DFT results

Calculations on a Si-for-Al substitution (Si(Al)) in monoclinic Y2InAlN4 [Pm, No. 6] (1 in every 4 substituted) with SCAN+rVV10 (remark: doubtful: it includes the strain energy of another functional's geometry) yield a substitution energy of 1.13 eV.
With PET-OMAD-S (machine-learned potential), we obtain for orthorhombic Mg3AlSc2Cd2 [Immm, No. 71] a bulk modulus of 57 GPa.
Calculations on a (110) film of FePd2Zn (thickness t ≈ 8 Å) with vdW-DF-cx yield a work function of 4.44 eV.
Calculations on the rhombohedral MgSc2Hf(10-10) surface [R-3m, No. 166] (3.7 Å slab) with PBEsol (remark: doubtful: a label or description may not fit the structure that was computed) yield a surface energy of 1.30 J/m².
Calculations on Bi substituting for Te in Pb4Se3Te [P4/mmm] (1 in 4) with HSE06 yield a theoretical gap between filled and empty levels of 0.000 eV.
With r2SCAN, we obtain for the (110) surface of Cs2ZrCl4Br2 [C2/m] (12.7 Å film) an electron affinity of 2.62 eV.
With HSE06, we obtain for a Pt-for-Au substitution (Pt(Au)) in hexagonal NbAu2 [P6/mmm, No. 191] (3.12% Pt substitution) (remark: doubtful: the cells may differ in a second way, such as a distortion that only some of them made, so their differences needn't come from the stated change) a density of states within about 0.4 eV of the Fermi level of 0.222 states/eV per atom.
Calculations on a neutral Zn monovacancy (V(Zn)) (site 1 of 4) in trigonal Mg4Zn4S5Se3 [P3m1, No. 156] (48-atom simulation cell) with AM05 (remark: doubtful: the moment doesn't fit the electron count, so bands are partly filled on this k-mesh) yield a net spin moment of the cell of 1.556 μB and a largest spin moment on one atom of 0.195 μB.
Calculations on tetragonal Cs2VF2Br4 [I4/mmm, No. 139] with LDA+U yield a largest spin moment on one atom of 1.026 μB.
With r2SCAN, we obtain for V2AgS4 [Imm2] a density of states within about 0.4 eV of the Fermi level of 0.603 states/eV per atom.
With r2SCAN, we obtain for a (100) film of Sr2In2O5 (roughly 14 angstroms thick, using the ordered phase's crystallographic axes, outermost strontium atoms replaced by calcium) an electron affinity of 2.84 eV.
With HSE06, we obtain for the monoclinic W2GeSi3(100) surface [P21/m, No. 11] (9.1 Å slab) (remark: doubtful: it includes the strain energy of another functional's geometry) a surface energy of 2.57 J/m².
Calculations on rhombohedral SrCaRhGa [R3m, No. 160] with PBEsol yield an energy of formation of -0.46 eV per atom.
With SevenNet-l3i5 (machine-learned potential), we obtain for orthorhombic La4Ti2N4Te3S [Amm2, No. 38] a transverse speed of sound in a polycrystal of 2.386 km/s and an elastic Debye temperature of 284.8 K.
With PBEsol, we obtain for monoclinic Ca2Bi2Te3SeBr2 [Cm, No. 8] an energy of formation of -1.05 eV per atom.
With LDA, we obtain for a neutral O monovacancy (V(O)) in tetragonal LiOH [P4/nmm, No. 129] (24-atom host supercell, chemical potentials taken from the elemental phases) (remark: doubtful: it includes the strain energy of another functional's geometry) a defect formation energy of 4.58 eV.
Calculations on a Zn-for-Ni substitution (Zn(Ni)) in half-Heusler UNiSn (1 in every 8 substituted) with LDA yield a density of states within about 0.4 eV of the Fermi level of 2.252 states/eV per atom, a spin polarisation near the Fermi level of 74.43 %, a net spin moment of the cell of 16.78 μB and a largest spin moment on one atom of 1.787 μB.
With rVV10, we obtain for a Bi-for-Mo substitution (Bi(Mo)) (site 2 of 2) in monoclinic TiMo2S6 [Cm, No. 8] (1 in every 6 substituted) a density of states within about 0.4 eV of the Fermi level of 0.417 states/eV per atom.
With HSE06, we obtain for a neutral I monovacancy (V(I)) in triclinic AgGa2S3I [P1, No. 1] (35-atom simulation cell) a theoretical widest gap near the Fermi level of 1.371 eV, a theoretical gap between filled and empty levels of 0.962 eV, a net spin moment of the cell of 1 μB and a largest spin moment on one atom of 0.200 μB.
With PBEsol, we obtain for the (001) surface of IrAsTe [P21/c] (12.4 Å film) a surface energy of 1.05 J/m².
Calculations on Ce2Cu2O2TeS [Imma] with SevenNet-0 (machine-learned potential) yield a highest zone-centre vibration of the computed cell of 399.6 cm⁻¹ and an energy of mixing from CeCuOTe and CeCuOS in the P4/nmm structure of 18.78 meV/atom.
Calculations on the rhombohedral Zr3C2(11-20) surface [R-3m, No. 166] (9.9 Å slab) with r²SCAN+SOC yield a work function of 2.99 eV.
Calculations on the tetragonal ZrCd(110) surface [P4/nmm, No. 129] (4.3 Å slab) with PET-OMAD-S (machine-learned potential) yield a surface energy of 1.27 J/m².
Calculations on a neutral Zr vacancy in Zr2NbSi2 [P4/mbm] (30-atom cell, from the pure elements) with HSE06 (remark: doubtful: it includes the strain energy of another functional's geometry) yield a defect formation energy of 5.26 eV.
Calculations on a neutral O interstitial (O(i)) in cubic CsMnCl3 (30-atom simulation cell) with DSH yield a theoretical widest gap near the Fermi level of 6.648 eV, a theoretical gap between filled and empty levels of 6.648 eV, a net spin moment of the cell of 0.000 μB and a largest spin moment on one atom of 4.693 μB.
With PBEsol, we obtain for trigonal Cs2LiIrBr6 [P-3m1, No. 164] a bulk modulus of 11 GPa.
Calculations on HfMoN2 [P312] with HSE06 yield a density of states within about 0.4 eV of the Fermi level of 0.250 states/eV per atom.
Calculations on the tetragonal Mg2CdZn2S5(100) surface [I-4m2, No. 119] (3.9 Å slab) with PBEsol yield a theoretical band gap of 2.65 eV.
With HSE12, we obtain for a Hf-for-Pt substitution (Hf(Pt)) (site 1 of 2) in D024 TiPt3 [P63/mmc, No. 194] (1 in every 24 substituted) a density of states within about 0.4 eV of the Fermi level of 0.246 states/eV per atom.
With HISS, we obtain for the tetragonal Sc2ZrZn(110) surface [P4/mmm, No. 123] (6.8 Å slab) a work function of 3.37 eV.
With PBEsol, we obtain for an Ag-for-W substitution (Ag(W)) in scheelite-type BaWO4 (1 in every 4 substituted) a substitution energy of 14.19 eV.
With PBEsol, we obtain for a neutral Br vacancy (site 1 of 2) in Rb2WClBr5 [I4mm] (36-atom cell) (remark: doubtful: a missing or small moment may come from starting with too little spin, or none) a density of states within about 0.4 eV of the Fermi level of 0.820 states/eV per atom.